Calculated properties

According to DFT (PBE), YAg2 in I4/mmm (+2.25% shear strain between [110] and [001]) has a lowest optical phonon frequency at Γ (imaginary shown as negative) of 98.33 cm^-1.
According to DFT (PBE), AgCuSnBi in P3m1 has a formation enthalpy of 0.0 eV/atom.